Computed values

Q: What does r2SCAN meta-GGA give for cubic Zr6In2N (Fm-3m)?
A: The density of states at the Fermi level is 0.91 per eV per atom.

Q: What does r2SCAN meta-GGA give for tetragonal Co2PdGe2 (P4/mbm)?
A: The density of states at the Fermi level is 0.48 per eV per atom.